Calculated properties

| formula | system | functional | remark | infrared intensity (per cell, field normal to the surface) [km/mol] |
|---|---|---|---|---|
| SiO$_2$(101) (α-cristobalite, 4.9 single silanols/nm²) | band of the O-H stretch of weakly hydrogen-bonded OH bonded to Ga and Si (one mode per cell) at the reacting site after the step O-SiMe3* + GaMe3 → O-GaMe2* + SiMe4 (earlier: SiMe3(NMe2) binds at O-H and loses NMe2 as HNMe2), 1.6 nm² surface cell | r2SCAN+rVV10 | not checked against measurements; the product may have lower forms | 0.2 |